First-principles data

r2SCAN predicts that tetragonal LaC2(110) surface in No. 139 has a workfunction of 2.2 eV.